formula  space group  case  method  azimuthally averaged tensile surface stress [N/m]
Zr6Pd7Al16  Fm-3m  (100) surface plane, a half layer of Pd termination above Zr  r²SCAN  1.5